First-principles data

hexagonal lithium phosphide, at 9 GPa
functional: DFT-r2SCAN
calculated band gap: 0.77 eV

ordered AlAs<sub>0.2</sub>Sb<sub>0.8</sub> [R3m, no. 160], -2.4% biaxial strain in the (0001) plane
functional: DFT-r2SCAN
remark: without LO-TO splitting
highest zone-center phonon: 369 cm-1